DFT results

Formula & Symmetry & System & Method & Ionization potential (IP) [eV] & lab value \\
\hline
Al₃YN₄(010) surface & Cm, #8 & - & r²SCAN & 4.21 & - \\
4H-silicon carbide(11-20) surface & - & - & r2SCAN+rVV10 & 5.64 & SiC (cubic, F-43m): ionisation energy 7 eV (photoemission threshold) \\
Al₂Mg₂Se₅(0001) surface & P-3m1, #164 & - & r2SCAN+rVV10 & 5.18 & - \\
Ga2SbP & I-42d & (110) surface & r²SCAN & 5.10 & - \\
Ga₃AsTeSe₂(010) surface & Cm, #8 & - & r2SCAN+rVV10 & 5.42 & - \\
Pt₃K₂O₈(100) surface & C2/m, #12 & - & r²SCAN & 2.90 & - \\
trigonal yttrium oxyfluoride(0001) surface & - & - & r²SCAN & 6.73 & - \\
lithium nitrate(10-14) surface & R-3c, #167 & - & r²SCAN & 7.30 & - \\
ZnMg₈N₆(031) surface & C222, #21 & - & r²SCAN & 3.23 & - \\
tetragonal spinel manganese orthotitanate(110) surface & - & - & r2SCAN+U & 4.47 & - \\
Sn₂Ca₃O₇(100) surface & Cmc2₁, #36 & - & r²SCAN & 4.89 & - \\
delafossite CuRhO2 & R-3m & (01-12) surface & r²SCAN & 4.79 & - \\
Hf₂CN₄(01-11) surface & P-3m1, #164 & - & r²SCAN & 5.74 & - \\
GaBi₇Ag₈K₈Cl₄₀(112) surface & P-1, #2 & - & r²SCAN & 6.34 & - \\
PtSO4 & C2/c & (110) surface & r²SCAN & 7.24 & - \\
BiNa₃O₄(10-1) surface & P2/c, #13 & - & r²SCAN & 5.52 & - \\